First-principles data

formula, system, theory, remark, "log10 of the uptake rate ratio, TiN(100) versus SiO2, 250 °C", "log10 of the uptake rate ratio, TiN(100) versus SiO2, 400 °C", "log10 of the uptake rate ratio, TiN(100) versus SiO2, 550 °C"
uncovered TiN(100) compared with amorphous SiO2 having an OH density of 4.1 nm⁻², "initial uptake of MoCl5 after the inhibitor thiophene (100 Pa; a full layer wherever it stays), at 10 Pa precursor", transition-state theory on rev-vdW-DF2//r2SCAN+rVV10 (no better than guessing on published processes), "this method missed its lab check on sticking probabilities; first steps on ideal surfaces, not a film's selectivity; one patch of a glass that a learned potential made; the slab has a lower form; this approach missed its lab check on selectivity; uptake on SiO2 may be too low; uptake on TiN(100) is rough", 2.0, 2.5, 2.8